Co2FeAl [Fm-3m], Ag substituting for Co, 25% Ag
functional: AM05
density of states within about 0.4 eV of the Fermi energy: 0.752 states/eV per atom
spin polarization near EF: -48.36 %
total spin magnetic moment of the cell: 9.027 Bohr magnetons
maximum local spin moment: 2.732 Bohr magnetons

cubic Y-Co-Zn compound Y2CoZn [Fm-3m, No. 225], neutral Zn_Y center, relative to the pure elements, supercell of 32 atoms
functional: optB88-vdW
remark: doubtful: it includes the strain energy of another functional's geometry
defect formation enthalpy ΔHf: 1.17 eV

tetragonal ordered PbS0.5Se0.5 [P4/nmm, No. 129], (100) facet, 13.0 Å slab
functional: r²SCAN
E_vac − E_VBM: 4.67 eV

geikielite (magnesium titanate), Au_Mg center, 1 out of 8
functional: BLYP
total spin magnetic moment of the cell: 1 Bohr magnetons
maximum local spin moment: 0.449 Bohr magnetons

CsCaAt3 [Cmcm]
functional: GGA-PBEsol
formation enthalpy: -1.56 eV per atom

cubic Lu-Pt-Cd compound Lu4PtCd [F-43m, No. 216], neutral Cd_i center, 24-atom supercell
functional: GGA-PBEsol
remark: doubtful: the moment doesn't fit the electron count, so bands are partly filled on this k-mesh
total spin magnetic moment of the cell: 0.601 Bohr magnetons
maximum local spin moment: 0.023 Bohr magnetons

MgAs3P [Pc]
functional: evGW0@r²SCAN
median optical transition energy: 4.602 eV

monoclinic Cr-Rh-Pt compound CrRh3Pt2 [Cm, No. 8]
functional: GGA-PBEsol
volume: 13.7 Å^3/atom

orthorhombic magnesium cadmium sulfide MgCd2S3 [Cmc21, No. 36], (010) facet, 10.6 Å slab
functional: HSE
nearest-neighbor distance averaged over all atoms: 2.436 Å
film thickness (nucleus to nucleus): 8.779 Å
minimum nearest-neighbour distance: 2.332 Å

monoclinic iron cobalt boride Fe5Co3B8 [Cm, No. 8]
functional: PET-OMat-S (machine-learned potential)
volume: 7.9 Å^3/atom

monoclinic ordered In0.75Ga0.25Se0.75S0.25 [Cm, No. 8]
functional: rev-vdW-DF2
volume: 27.8 Å^3/atom

BaAgCdGe2 [F222]
functional: r²SCAN
mass per unit volume: 6.972 g cm⁻³
nearest-neighbor distance averaged over all atoms: 2.822 Å
average nearest-neighbor distance around Cd (CN = 4): 2.775 Å

trigonal hafnium cobalt nickel silicide Hf2CoNi2Si4 [P3m1, No. 156], neutral v_Ni center (7-fold site), 36-atom supercell
functional: GGA-PBEsol
density of states within about 0.4 eV of the Fermi energy: 0.544 states/eV per atom

monoclinic ordered Ge0.8Sn0.1Si0.1 [Cm, No. 8]
functional: PET-MAD-S 1.6 (machine-learned potential)
Hill shear modulus: 36.28 GPa
VRH-averaged elastic modulus E: 90.73 GPa
ω_max(Γ) of the simulation cell: 374.7 cm^-1
enthalpy of mixing ΔH_mix from the C2/m end members Ge4Si and Ge4Sn: 10.68 meV/atom
VRH Poisson's ratio: 0.251
Vickers hardness (empirical model): 5.478 GPa

monoclinic potassium hexafluorozirconate [C2/c, No. 15], (110) facet, 11.3 Å slab
functional: DFT-LDA
E_vac − E_VBM: 7.41 eV

trigonal Sc2CF2 [P-3m1, No. 164], atomically thin sheet, 1 monolayer
functional: rVV10
electron affinity (EA): 4.09 eV

trigonal ordered In0.5Ga0.5S0.5Te0.5 [P-3m1, No. 164]
functional: rVV10
remark: without LO-TO splitting
highest phonon wavenumber at q = 0 (without LO–TO splitting): 247 cm^-1

tetragonal ordered GaP0.25As0.75 [P-4m2, No. 115], neutral P_As center (site 2 of 2), relative to the pure elements, supercell of 32 atoms
functional: r²SCAN+D4
remark: doubtful: it includes the strain energy of another functional's geometry
defect formation enthalpy ΔHf: -0.09 eV

RaSb2O6 [C2/m]
functional: r²SCAN
remark: doubtful
reciprocal of the direction-averaged inverse hole effective mass: 1.936 mₑ

LiVSi2O6 [C2/c], (001) surface, 4.9 Å film
functional: r²SCAN
γ_surf: 1.58 J/m^2

Co5NiAl6 [P2/m], (100) surface, 18.0 Å film
functional: SG4
vacuum work function: 4.83 eV

trigonal cadmium zinc selenide Cd2ZnSe3 [P31m, No. 157], As_Se center (next to 3 Cd and 1 Zn), 1 out of 18
functional: r²SCAN
substitutional energy: 2.22 eV

barium silver copper antimonide BaAgCuSb2, slab cut parallel to the (100) plane, thickness t ≈ 7 Å (ordered-cell indices), Co substitution at the outermost Cu sites
functional: HISS
density of states within about 0.2 eV of the Fermi energy: 0.323 states/eV per atom
spin polarization near EF: 5.01 %
maximum local spin moment: 2.042 Bohr magnetons

CdZn3S3Te [P3m1]
functional: HSE12s
calculated E_gap (HOMO-LUMO): 0.058 eV